transition-state theory on HSE06-D3(BJ)//r2SCAN+rVV10 run on a-SiO₂ slab with 4.1 surface OH per nm², (2,4-dimethylpentadienyl)(ethylcyclopentadienyl)ruthenium adsorbed on a full inhibitor layer of (dimethylamino)trimethylsilane (bound by SiMe3(NMe2) + H* → SiC3H9* + C2H7N; 2.8 per nm²), surface cell area 1.45 nm², p = 10 Pa (remark: not checked against measurements; one patch of a glass that a learned potential made; the slab has a lower form; with estimated vibrations) finished: log10 of the equilibrium fractional coverage by the intact molecule at 250 °C, ignoring reactions = -10.0
transition-state theory on r2SCAN+rVV10 run on clean TiN (100) facet, SiH2I2 adsorbed on a full inhibitor layer of butanethiol (bound by BuSH → C4H9S* + ½ H2; 5.6 per nm²), surface cell area 1.78 nm², p = 10 Pa (remark: not checked against measurements; the reference layer relaxed to a lower form; with estimated vibrations) finished: log10 of the equilibrium fractional coverage by the intact molecule at 400 °C, ignoring reactions = -11.7
transition-state theory on rev-vdW-DF2//r2SCAN+rVV10 run on HfO₂ (amorphous, bare surface), MoO2Cl2 adsorbed, surface cell area 1.19 nm², p = 10 Pa (remark: this method missed its lab check on desorption; one patch of a glass that a learned potential made) finished: log10 of the equilibrium fractional coverage by the intact molecule at 250 °C, ignoring reactions = 0.0
transition-state theory on rev-vdW-DF2//r2SCAN+rVV10 run on bare W(110), MoF6 adsorbed on a full inhibitor layer of trimethoxy(propyl)silane (bound by Si(nPr)(OMe)3 → SiC5H13O2* + CH2O* + ½ H2; 2.0 per nm²), 1.48 nm² cell, gas at 10 Pa (remark: not checked against measurements; the adsorbed precursor is ionized, so this holds only at about one per cell; with estimated vibrations) finished: log10 of the equilibrium fractional coverage by the intact molecule at 400 °C, ignoring reactions = 0.0
transition-state theory on r2SCAN+rVV10 run on bare Mo(110), bis(acetylacetonato)dioxomolybdenum adsorbed on a full inhibitor layer of (dimethylamino)trimethylsilane (bound by SiMe3(NMe2) → SiC5H14N* + ½ H2; 2.0 per nm²), less one molecule per cell,, 1.54 nm² cell, gas at 10 Pa (remark: not checked against measurements; with estimated vibrations) finished: log10 of the equilibrium fractional coverage by the intact molecule at 250 °C, ignoring reactions = 0.0
transition-state theory on r2SCAN+rVV10 run on Cu(111) (clean surface), tetrakis(tert-butoxo)hafnium adsorbed on a full inhibitor layer of butanethiol (bound by BuSH → C4H9S* + ½ H2; 6.1 per nm²), less one molecule per cell,, surface cell area 1.48 nm², p = 10 Pa (remark: not checked against measurements; with estimated vibrations) finished: log10 of the equilibrium fractional coverage by the intact molecule at 250 °C, ignoring reactions = -9.4
transition-state theory on r2SCAN+rVV10 run on amorphous Si3N4 with 4.3 NH2 and 4.3 NH per nm², (cyclopentadienyl)tris(dimethylamido)hafnium adsorbed on a full inhibitor layer of trichloro(propyl)silane (bound by Si(nPr)Cl3 + H* → SiC3H7Cl2* + HCl; 2.6 per nm²), less one molecule per cell,, 1.16 nm² cell, gas at 10 Pa (remark: not checked against measurements; one patch of a glass that a learned potential made; the slab has a lower form; with estimated vibrations) finished: log10 of the equilibrium fractional coverage by the intact molecule at 250 °C, ignoring reactions = -9.2
transition-state theory on HSE06-D3(BJ)//r2SCAN+rVV10 run on a-Al₂O₃ slab with 7.2 surface OH per nm², SiH4 adsorbed, surface cell area 1.11 nm², p = 10 Pa (remark: not checked against measurements; includes a surface proton's move; one patch of a glass that a learned potential made; the slab has a lower form) finished: log10 of the equilibrium fractional coverage by the intact molecule at 250 °C, ignoring reactions = -6.2